First-principles data

intermetallic Al$_2$Lu (Fd$\bar{3}$m), 0.2 atomic percent excess aluminum by r2SCAN + transition-state theory with r2SCAN vibrations (remark: this method missed its lab check on diffusion in compounds; a lower path may exist) → local Arrhenius slope at 300 °C, as an activation energy, of the net-transport (not tracer) diffusivity of Lu 1.69 eV, log₁₀ of the Lu diffusivity for net mass transport (not the tracer diffusivity) in cm²/s at 100 °C -27.4, log₁₀ of the Lu diffusivity for net mass transport (not the tracer diffusivity) in cm²/s at 300 °C -19.4, log₁₀ of the Lu diffusivity for net mass transport (not the tracer diffusivity) in cm²/s at 400 °C -17.2, Arrhenius prefactor of the net-transport (non-tracer) diffusivity of Lu 3e-05 cm²/s, activation volume for net-transport (non-tracer) diffusion of Lu 1.21 atomic volumes
lutetium silicide (LuSi) (Cmcm), no deviation from stoichiometry by RPBE + transition-state theory with r2SCAN vibrations (remark: the same calculation in r2SCAN missed its lab check on diffusion in compounds; a lower path may exist) → E$_a$ of the net-transport (non-tracer) diffusivity of Lu along b at 300 °C 4.57 eV, log10 of the mass-transport (non-tracer) diffusion coefficient of Lu along the b axis in cm²/s at 100 °C -61.1, log10 of the mass-transport (non-tracer) diffusion coefficient of Lu along the b axis in cm²/s at 300 °C -39.6, log10 of the mass-transport (non-tracer) diffusion coefficient of Lu along the b axis in cm²/s at 400 °C -33.6